| compound | method | remark | vibrational thermal conductivity κ$_{vib}$ (300 K) [W m-1 K-1] |
|---|---|---|---|
| amorphous iron-nickel-silicon-phosphorus (67 at.% Fe, 5 at.% Ni, 10 at.% Si and 18 at.% P) | DFT-r2SCAN | a learned potential made the glass; this method failed its lab check | 0.84 |